Simulation summary

Q: What does PBE give for neutral Ge_Se in germanium diselenide (GeSe₂) (No. 122) (simulation box of 24 atoms)?
A: The mean outward relaxation of the nearest neighbours around the defect is -0.226 Å and the max. displacement of host atoms is 0.703 Å.